With r²SCAN+rVV10, we obtain for Cl6Cs2PTl (space group Fm-3m) a nearest neighbours (P–Cl) of 2.41 Å, a nearest neighbours (Tl–Cl) of 2.95 Å and a nearest neighbours (Cs–Cl) of 3.80 Å.